Calculated properties

LaP₇ (space group P2₁/c, #14)
functional: r2SCAN meta-GGA
energy separation ΔE to the next valence band: 0.00 eV

ordered Cs₀.₅Na₀.₅HgBr₃ (space group R-3, #148)
functional: r2SCAN+rVV10
energy separation ΔE to the next valence band: 0.00 eV

P-gold(I) bromide
functional: HSE06 hybrid DFT
calculated direct gap E_g^dir: 2.53 eV
calculated band-gap energy (incl. SOC): 2.46 eV
calculated spin-orbit-corrected direct band-gap energy: 2.46 eV

Sr6AgZn5 (space group Cmmm)
functional: r2SCAN meta-GGA
hyperbolic spectral bandwidth Δ(ħω): 0.00 eV
mean imaginary part of the interband dielectric function from 800 to 2500 nm: 24